DFT results

Formula, Symmetry, System, Theory, Remark, Result
gas-phase dissociative electron attachment e⁻ + AlH(NMe2) → AlH⁻ + NMe2, -, -, CCSD(T)//ωB97X-D3(BJ), not checked against measurements, 0 K thermochemical threshold energy 2.31 eV
"initially bare rutile TiO2(110), after adsorbing 1.7 HBr per nm²", -, "reaction HBr(g) → HBr(surface, split or whole), 1.15 nm² cell", HSE06//r²SCAN+rVV10, not checked against measurements; sensitive to the slab's thickness, "average ΔE of reaction over the coverage range from zero to the present coverage -1.21 eV; coverage-averaged reaction energy, 0.9 nm⁻² → this coverage -1.16 eV"
single iridium atom on the (111) face of rhodium, -, -, PBEsol, the same calculation in r2SCAN+rVV10 missed its lab check on barriers; functionals disagree on its spin, lowest hopping diffusion barrier 0.222 eV
amorphous In-Ga-Zn oxide (In:Ga:Zn = 3:1:2), -, "O atom (bonded to 1 In, 1 Ga and 2 Zn; 3.74 Å from the defect) at interstitial H (charge +1; as a hydroxyl; nearest metals Ga at 2.7 Å, In at 2.8 Å, In at 2.8 Å, In at 2.8 Å and Zn at 2.9 Å)", HSE06 on r²SCAN geometries, such values missed their lab check; a learned potential made the glass; includes a lasting rearrangement of the glass, NQCC C_Q for ¹⁷O 3.32 MHz
the gas-phase dissociative electron attachment e⁻ + 1-C4H8 → allyl + CH3⁻, -, "parent molecule: 1-butene, allyl: allyl radical", CCSD(T)//ωB97X-D3(BJ), not checked against measurements, 0 K thermochemical threshold energy 3.11 eV
amorphous Ga2O3, -, "O atom (bonded to 3 Ga; 3.97 Å from the defect) at interstitial H (charge +1; as a hydroxyl; nearest metals Ga at 2.5 Å, Ga at 2.6 Å, Ga at 2.6 Å, Ga at 3.2 Å and Ga at 3.3 Å)", r2SCAN, such values missed their lab check; a learned potential made the glass, NQCC C_Q for ¹⁷O 5.94 MHz; EFG asymmetry parameter η 0.32
"Si0.5Ge0.5(100)-(2×1), with one H on each dimer atom", -, "reaction Ge-H* + Si2H6 → Ge-SiH3* + SiH4, 1.22 nm² cell", r²SCAN+rVV10, this method missed its lab check on barriers; one random arrangement of the alloy, transition-state energy relative to the adsorbed state 2.10 eV; saddle-point energy relative to the isolated reactants 1.74 eV
wurtzite Al0.75Sc0.25N doped with Mg on 12.5% of cation sites and charge-compensated by vacancies on 4.17% of the N sites, -, "zero stress, one Al30Sc12Mg6N46 special quasirandom structure (SQS)", r²SCAN+rVV10, -, "open-circuit LA velocity along c, v_L^D 8.62 km/s"
single gas-phase pair of neutral Li and Re atoms, -, "lowest-lying state found, taken as positive with the positive pole at Re", scalar-relativistic r²SCAN, -, dipole at 0.125 Å internuclear separation 0.07 D; dipole at 0.15 Å internuclear separation 0.09 D; dipole at 0.2 Å internuclear separation 0.16 D; dipole at 0.25 Å internuclear separation 0.22 D; dipole at 0.3 Å internuclear separation 0.66 D; dipole at 0.35 Å internuclear separation 0.85 D
4H-silicon carbide, P63mc, "nitrogen in an interstitial position, 4H polytype, charge 0, Cs symmetry, local vibrational mode: the highest of 4, mainly a stretch of C-N", RPBE at r²SCAN's lattice, -, harmonic frequency 1312 cm-1
one Au atom on free-standing monolayer h-BN with a six-atom hole (one ring), -, -, HSE06+rVV10 on r²SCAN+rVV10 geometries, the same calculation in r2SCAN+rVV10 missed its lab check, "E_ads at the most favorable site, referenced to the isolated atom, positive for binding 3.74 eV; energy relative to an adatom on the pristine sheet at its deepest site -3.42 eV"
a-InGaZnO4 at a low density of 5.24 g/cm³, -, "O atom (bonded to 1 In, 1 Ga and 1 Zn at 1.82 to 2.09 Å), sample 7, generated by quenching, no defect introduced", r²SCAN with semicore states, such values missed their lab check; a learned potential made the glass, NQCC C_Q for ¹⁷O 4.09 MHz
ionizing collision of an electron with a free IrFCl molecule producing IrCl + F⁺ + 2e, -, -, CCSD(T)//ωB97X-D3(BJ), not checked against measurements, 0 K thermochemical threshold energy 22.01 eV
amorphous In-Zn oxide (In:Zn = 1:5), -, "Zn atom (bonded to 4 O at 1.91 to 2.01 Å) (the higher in coupling of 2 such), defect-free, quenched sample 2", r²SCAN with semicore states, such values missed their lab check; a learned potential made the glass, C_Q (e²qQ/h) of ⁶⁷Zn 16.7 MHz
bare Mo(110) surface, -, "bis(ethylcyclopentadienyl)ruthenium adsorbed on a full inhibitor layer of 3-hexyne (bound by hexyne → C6H9* + ½ H2; 3.3 per nm²), less one molecule per cell,, 1.54 nm² periodic slab model", r²SCAN+rVV10, -, "closest approach of the molecule's C to any inhibitor H atom 2.54 Å; z(Ru, precursor) − z(top heavy atom, undisturbed layer) 2.6 Å; net molecular charge in the adsorbed state (Bader partitioning) -0.01 e"
an isolated pair of neutral He and F atoms, -, "lowest electronic state found, relative to the separate atoms", scalar-relativistic r²SCAN, not checked against measurements, pair potential V(r) at r = 1.2 Å 2.136 eV; pair potential V(r) at r = 1.3 Å 1.375 eV; pair potential V(r) at r = 1.4 Å 0.881 eV; pair potential V(r) at r = 1.5 Å 0.561 eV; pair potential V(r) at r = 1.6 Å 0.354 eV; pair potential V(r) at r = 1.8 Å 0.135 eV
β-silicon nitride, -, "substitutional vanadium on the silicon site, spin magnetic moments of 2 and 3 μB in charge states -1 and -2, respectively", HISS, such values missed their lab check, "reorganization energy in charge state -1, from the optimized geometry of charge state -2 0.84 eV; Huang–Rhys factor in charge state -1, starting from the geometry of charge state -2 11; 1D effective phonon energy ħΩ, charge -1, -1/-2 CCD 67 meV; reorganization energy in charge state -2, from the optimized geometry of charge state -1 0.79 eV; Huang–Rhys factor in charge state -2, starting from the geometry of charge state -1 11; 1D effective phonon energy ħΩ, charge -2, -1/-2 CCD 61 meV"
the reaction SiI2CH2CHCH2* → CH2CHCH2* + SiI2* on Si-terminated MnP-type RhSi(011) (axes b < a < c), -, -, rev-vdW-DF2, not checked against measurements, ΔE_r (each adsorbed species calculated separately) -0.13 eV
an isolated pair of neutral H and Cr atoms, -, "lowest electronic state found, relative to the separate atoms", scalar-relativistic CCSD(T), not checked against measurements, pair potential V(r) at r = 0.05 Å 4864.6 eV; pair potential V(r) at r = 0.07 Å 3092.8 eV; pair potential V(r) at r = 0.15 Å 972.1 eV; pair potential V(r) at r = 0.2 Å 594.3 eV; pair potential V(r) at r = 0.25 Å 387.6 eV; pair potential V(r) at r = 0.3 Å 260.8 eV
w-GaP with a 180° domain wall on (11-20), -, armchair inversion domain boundary, PBEsol, not checked against measurements, domain wall energy density 279.1 mJ/m²; domain-wall sideways-motion barrier per unit area (entire wall advancing one step) 283.5 mJ/m²; polarization change across the domain wall 189.0 μC/cm²
gaseous Rh(C2H4)2(acac), -, "10 Pa in 100 Pa of N2, acac: acetylacetonate", unimolecular rate theory on r²SCAN-D4//PBE0-D3(BJ), the same calculation in ωB97M-V missed its lab check on main-group rates, "log10 of the upper-bound overall first-order rate of one-step unimolecular decomposition in s⁻¹ at 100 °C -7.2; log10 of the upper-bound overall first-order rate of one-step unimolecular decomposition in s⁻¹ at 200 °C -1.6; log10 of the upper-bound overall first-order rate of one-step unimolecular decomposition in s⁻¹ at 300 °C 2.0; log10 of the upper-bound overall first-order rate of one-step unimolecular decomposition in s⁻¹ at 400 °C 4.5; lower bound on decomposition temperature T_dec, defined by a total one-step unimolecular rate of 0.01 s⁻¹ 190 °C"
SiH3SiHSiH3* on Si-terminated C54-TiSi2(111) precovered with 8.8 Si*/nm², -, periodic surface cell of 1.36 square nanometres, rev-vdW-DF2, this method missed its lab check on clean surfaces, formation energy with SiH4(g) and H2(g) as reference states -0.85 eV; adsorption energy penalty vs. the clean surface (positive = weaker binding) -0.11 eV
bilayer of WSSe (Se-W-S from the bottom) on MoSSe (S-Mo-Se from the bottom) sliding from AbA BaB to AbA CbC stacking, -, "stacking listed bottom to top, anions in uppercase, layers strained to a common in-plane lattice constant", LDA, not checked against measurements, "lattice constant a 3.186 Å; shift in the vacuum electrostatic potential step, Δ(V_above − V_below) -7.8 mV; 2D ferroelectric polarization (half the magnitude of the out-of-plane dipole change per area on switching) 0.035 pC/m; sliding energy barrier from AbA BaB stacking 41.85 meV per unit cell; area-normalized sliding barrier from the AbA BaB state 4.760 meV Å⁻²; interlayer sliding barrier starting from AbA CbC stacking 0.75 meV per unit cell"
a-GaZnO (Ga:Zn = 1:5), -, "O atom (bonded to 4 Zn; 3.39 Å from the defect) at interstitial H (charge +1; as a hydroxyl; nearest metals Zn at 2.4 Å, Zn at 2.6 Å, Zn at 2.6 Å, Zn at 2.6 Å and Zn at 2.7 Å)", LAK on r²SCAN geometries, such values missed their lab check; a learned potential made the glass, NQCC C_Q for ¹⁷O 3.51 MHz